In2Al2PAs3 (space group Cm) by PET-MAD-S 1.6 (machine-learned potential) → E_f -0.48 eV/atom
GdTh2Fe9 (space group R3m) by r2SCAN meta-GGA (remark: doubtful: it includes the strain energy of another functional's geometry) → E_f 0.10 eV/atom
Mg2SnBr6 (space group C2/m) by PBE+D3(BJ) → E_f -1.47 eV/atom
Si2Se3S, 2D sheet by DFT (PBE) → E_f -0.50 eV/atom